- F$_2$LaLu$_3$N$_2$Se$_2$ (space group Cm, monoclinic), -0.5% biaxial strain in the (010) plane: DFT-r2SCAN ε$_s$ 14.6
- FLaO$_3$Se (space group P$\bar{1}$, triclinic): DFT-PBEsol ε$_s$ 9.2
- rock-salt calcium oxide (space group Fm$\bar{3}$m, cubic), +3.6% shear strain between [110] and [001]: DFT-PBEsol ε$_s$ 15.8; vs experimental value: unstrained CaO (NaCl type, Fm-3m): static permittivity 11.8
- Li$_5$NaO$_6$ (space group Cm, monoclinic): DFT-r2SCAN ε$_s$ 10.0
- YLiRb2F6 (space group No. 225): DFT-r2SCAN ε$_s$ 8.5
- BaMgAsBr (space group P4/nmm), -2% biaxial strain in the (110) plane: DFT-r2SCAN ε$_s$ 14.9
- ordered CuZn$_{0.5}$Cd$_{0.5}$VO$_4$ (space group C2/m, monoclinic): DFT-PBEsol ε$_s$ 15.9
- Ca$_4$Ga$_2$O$_{13}$Sc$_4$ (space group I$\bar{4}$2m, tetragonal): DFT-PBEsol ε$_s$ 7.1